Cs1 Nb3 S6 in P$\bar{6}$2m | r2SCAN+rVV10 | magnetic moment: 0.07 μB/atom
In5 P3 S3 in Pmm2 | r2SCAN+rVV10 | magnetic moment: 0.00 μB/atom
CaNiSi in P4/nmm | r2SCAN+rVV10 | magnetic moment: 0.00 μB/atom
MgNi3C in Pm-3m | DFT-PBE | magnetic moment: 0.00 μB/atom